formula, symmetry, case, theory, remark, result
B20 CoSi(001) / 7 atomic planes of Ta-terminated rock-salt TaN(111) / B20 CoSi(001) junction, -, "stacking sequence from the bottom, 5:12:5 surface-cell match, coherency strain at most 2.7%, relative azimuthal rotation of close-packed rows between neighbours 7° then 7°", r2SCAN + Landauer transport, "this method missed its lab check on sharp joins of pure metals; an idealized interface; may not be converged; sensitive to the cell, as the crystal has few channels", specific resistance for spin-up electrons 96.4 fΩ m²; RA of the spin-down channel alone 102 fΩ m²
amorphous In-Ga-Zn-O (In:Ga:Zn = 10:1:1), -, "O atom (bonded to 3 In and 1 Ga; 2.52 Å from the defect) at interstitial H (charge -1; as a hydroxyl; nearest metals In at 2.6 Å, Ga at 2.7 Å, In at 2.7 Å, In at 2.7 Å and In at 2.8 Å)", r2SCAN meta-GGA, "not checked against measurements; a learned potential made the glass; it may ionize in a larger cell; metals trap two of the electrons, and in HSE06 such forms are almost never as stable as charge +1; without the cell's charged background, about 0.2 eV higher per unit of positive charge; with the core hole its sign may differ", "O 1s binding energy shift in the initial-state approximation, relative to the O mean in the pristine film 0.48 eV; initial-state O 1s core-level binding energy shift relative to the same atom in the defect-free structure 0.32 eV"
amorphous InGaZnO4, -, "In atom (bonded to 6 O; 3.88 Å from the defect) at an O vacancy (charge +2; the missing O was bonded to 2 Ga and 1 Zn; nearest metals Zn at 1.9 Å, Ga at 2.1 Å, Ga at 2.7 Å, In at 3.6 Å and Ga at 3.8 Å)", LAK on r2SCAN geometries, "such values missed their lab check, which had only other elements; a learned potential made the glass; includes a lasting rearrangement of the glass", ¹¹⁵In NQCC (C_Q) 225 MHz
a-HfO2 (6.7 OH/nm²), -, "reaction O-H* + Hf(OtBu)4 → O-Hf(OtBu)3* + tBuOH (Hf(OtBu)4 = tetrakis(tert-butoxo)hafnium) at a full inhibitor layer of butylphosphonic acid (bound by BuPO3H2 + OH* → PC4H10O3* + H2O; 3.3 per nm²), cell footprint 1.19 nm²", optB88-vdW//r2SCAN+rVV10, "not checked against measurements; from a constrained structure, not a true saddle; one patch of a glass that a learned potential made; other bonds change too", "transition-state level, with the zero of energy at the separated reactants 5.73 eV; ΔETS = ETS(with inhibitor) − ETS(without inhibitor), best site on each surface 7.78 eV"
"Si nitride Si-N scission by H3PO4 (Si(NH2)3-NH2 cluster, aqueous phase)", -, "microsolvated by 3 extra waters, 1 mol/L etchant, associative route", ωB97M-V/SMD//B3LYP-D4, this method missed its lab check, "ΔG‡ for Si-O bond formation via TS3 measured from the separated reactants at 25 °C -41.7 kJ/mol; free energy of the adduct INT4 relative to the isolated reactants at 25 °C -76.9 kJ/mol; fourth transition-state free energy with respect to infinitely separated reactants (silicon–nitrogen bond cleavage, 25 °C) -44.7 kJ/mol; relative Gibbs energy of the post-reaction complex (25 °C, separated reactants as zero) -79.8 kJ/mol"
cyclo[CH2CH2CH2CH2CH] adsorbed on Si-terminated ZrSi2(021) (axes c < a < b), -, -, RPBE//rev-vdW-DF2, the same calculation in rev-vdW-DF2 missed its lab check, formation energy ΔEf with respect to gaseous CH4 and H2 4.41 eV
"adsorbed Cl atom on Cl-precovered Mo(321), precoverage 7.2 × 10¹⁴ cm⁻²", -, 1.11 nm² of surface per periodic cell, optB88-vdW//rev-vdW-DF2, the same calculation in rev-vdW-DF2 missed its lab check on clean surfaces, adsorption energy (negative values indicate binding) -3.89 eV; weakening of adsorption relative to the clean surface (positive if weaker) 0.78 eV
reaction cyclo[CH2CH2CHCHCH]* → CpH* + H* on Al-terminated θ-CuAl2(001), -, -, rev-vdW-DF2, -, "carbon-hydrogen distance in the activated complex (bond being broken) 1.76 angstrom; modulus of the imaginary harmonic frequency of the transition structure on a rigid slab 708 cm-1; q_ads(TS), net Bader charge -2.14 e; zero-point energy correction to the forward activation energy -0.19 eV"
perovskite compound BaTiO3, -, "pseudomorphic (001) layer, in-plane strain εxx = εyy = 0%, R3m, pseudocubic axes b ≥ a, one domain, constant-strain conditions at 0 K", r2SCAN+rVV10 with PBEsol's Born charges and ε∞, "this method missed its lab check; the cell is polar, so this may be a frozen ferroelectric's response", minimum principal static relative permittivity 29.2; intermediate principal value of the static permittivity tensor 58.3; static relative permittivity εr (maximum principal value) 60.4
pseudomorphic Rh on Al(111), -, 2 monolayers, r2SCAN+rVV10, -, "work function 5.02 eV; shortest distance between the first layer and substrate Al atoms 2.50 angstrom; absolute value of the Hirshfeld-projected spin moment per atom, top layer 1.19 μ_B; top-layer εd relative to EF -1.63 eV"
Cl interstitial in amorphous In-Ga-O (In:Ga = 1:5), -, "where at charge -1 it settles as chloride, Cl forming 2.38 Å and 2.56 Å bonds to Ga, Fermi level at the bottom of the conduction band, ½Cl2 as the reference state", HSE06 hybrid DFT, a learned potential made the glass; not checked against measurements; one site in one model; includes a lasting rearrangement of the glass, formation energy in charge state -1 -0.75 eV
β-Si3N4(10-10) functionalized with NH2 at 4.5/nm² and NH at 4.5/nm², -, "band of the Si-N stretch of NH2 bonded to Si (mixed with the motion of the slab's own bonds; 3 modes per cell), cell covering 1.3 square nanometres", r2SCAN+rVV10, not checked against measurements, out-of-plane IR intensity per cell 220 km/mol
gaseous OsO4⁺, -, "doublet, cation of: osmium tetroxide", ωB97X-D3(BJ), -, shortest centre–ligand Os–O bond distance 1.659 angstrom; maximum centre-to-ligand Os–O distance 1.805 angstrom; θ_min(O–Os–O) 101 deg; maximum O–Os–O valence angle 111 deg
gaseous [Cu(NEt2)]2, -, -, ωB97M-V//PBE0-D3(BJ), -, spin multiplicity 2S+1 of the electronic ground state 1
CaSi, Cmcm, 0.2 at.% excess Si, RPBE + dilute-defect thermodynamics, the same calculation in r2SCAN missed its lab check on diffusion in compounds; a lower path may exist, "effective Arrhenius activation energy at 300 °C for vacancy-mechanism diffusion along [010] via V_Si, vacancy formation included 5.41 eV; total effective activation energy Qb for diffusion parallel to the b axis by the Ca antisite/vacancy defect pair at 300 °C, sum of formation and migration terms 9.07 eV; total effective activation energy Qb for diffusion parallel to the b axis by the Si antisite/vacancy defect pair at 300 °C, sum of formation and migration terms 0.90 eV; total effective activation energy along b for diffusion by vacancy pairs (divacancies) at 300 °C, formation plus migration 4.19 eV; apparent activation energy for b-axis diffusion at 300 °C, Ca interstitial mechanism, formation plus migration 6.02 eV; apparent activation energy for b-axis diffusion at 300 °C, Si interstitial mechanism, formation plus migration 1.89 eV"
gas-phase reaction AsBr3 → AsBr2 + Br, -, -, r2SCAN-D4//PBE0-D3(BJ), -, bond dissociation enthalpy (BDE) at 298 K 249.0 kJ/mol